Calculated properties

We ran PBE on TiVW<sub>2</sub> (P2/m, #10) and found that its near-Fermi-level density of states (DOS, window half-width ≈ 0.2 eV) is 1.236 states/eV per atom, its VRH shear modulus G is 62.74 GPa, its E<sub>VRH</sub> is 171.6 GPa, its ν<sub>H</sub> is 0.367, its longitudinal sound velocity v<sub>l</sub> (polycrystalline) is 4.893 km/s and its v<sub>t</sub> (polycrystal) is 2.241 km/s.
We ran optB88-vdW on AlCu (R-3m, #166) and found that its near-Fermi-level density of states (DOS, window half-width ≈ 0.2 eV) is 0.333 states/eV per atom and its average band velocity magnitude at E<sub>F</sub> is 9.704 10⁵ m/s.
When TaTiRu<sub>3</sub>Co<sub>3</sub> (P4mm, #99) is calculated with LDA, the near-Fermi-level density of states (DOS, window half-width ≈ 0.2 eV) is 1.210 states/eV per atom.
We ran PBEsol on dihafnium sulfide (P6<sub>3</sub>/mmc, #194) (-2.4% biaxial strain in (0001), no Poisson relaxation) and found that its near-Fermi-level density of states (DOS, window half-width ≈ 0.2 eV) is 0.429 states/eV per atom, its energy relative to the unstrained structure is 22.61 meV/atom and its average of the two in-plane principal stresses (tension taken as positive) is -8.195 GPa.
When TaNb<sub>2</sub>C<sub>3</sub> (Immm, #71) is calculated with optB88-vdW, the near-Fermi-level density of states (DOS, window half-width ≈ 0.2 eV) is 0.337 states/eV per atom.
We ran PBE+D3 on HgGaSeTe (P-6m2, #187) (remark: doubtful) and found that its near-Fermi-level density of states (DOS, window half-width ≈ 0.2 eV) is 0.029 states/eV per atom.
We ran WC on RuPt (P4/mmm) (+1.6% biaxial strain in the (001) plane, other dimensions held) and found that its near-Fermi-level density of states (DOS, window half-width ≈ 0.2 eV) is 1.461 states/eV per atom, its average band velocity magnitude at E<sub>F</sub> is 4.478 10⁵ m/s, its energy relative to the unstrained structure is 15.38 meV/atom and its average of the two in-plane principal stresses (tension taken as positive) is 10.03 GPa.
When Zr<sub>2</sub>TiMoN<sub>4</sub> (I-4m2, #119) ((001)-plane biaxial strain: +1%) is calculated with PBEsol, the near-Fermi-level density of states (DOS, window half-width ≈ 0.2 eV) is 0.553 states/eV per atom, the energy relative to the unstrained structure is 4.432 meV/atom and the average of the two in-plane principal stresses (tension taken as positive) is 6.459 GPa.
When WReSe<sub>2</sub>Te<sub>2</sub> (P3m1, #156) is calculated with r2SCAN+rVV10, the near-Fermi-level density of states (DOS, window half-width ≈ 0.2 eV) is 0.502 states/eV per atom.
We ran RPBE on cubic perovskite strontium cobaltite and found that its near-Fermi-level density of states (DOS, window half-width ≈ 0.2 eV) is 0.696 states/eV per atom, its spin polarization P close to the Fermi level is -75.56 % and its highest spin moment of any atom is 1.757 Bohr magnetons. Experiment gives SrCoO3 (Pm-3m) an ordered moment of 2.1 μB (cubic perovskite, polycrystal, for Co, electrochemical synthesis).
When PbLaSn<sub>2</sub>O<sub>6</sub> (R32, #155) is calculated with PBE, the near-Fermi-level density of states (DOS, window half-width ≈ 0.2 eV) is 0.137 states/eV per atom.
When TaNb (Cmmm) (on the lattice of TaW) is calculated with PBE, the near-Fermi-level density of states (DOS, window half-width ≈ 0.2 eV) is 1.332 states/eV per atom and the average band velocity magnitude at E<sub>F</sub> is 5.588 10⁵ m/s.